r2SCAN with HSE06 band edges predicts that a missing O atom in Li2Ti6O13 (lithium titanium oxide) (space group C2/m) (site 4i at 0.16 0 0.9) (remark: further charges may be stable) has a unpaired electrons (charge +2) of 0.00 and a unpaired electrons (charge +1) of 1.